DFT results

| compound | case | theory | remark | alloy formation energy referenced to the corresponding PbSnBr₄ and PbSnI₄ sheets [meV/atom] |
|---|---|---|---|---|
| ordered PbSnI₃.₅Br₀.₅ | ultrathin sheet | HSEsol | doubtful: it includes the strain energy of another functional's geometry | 1.704 |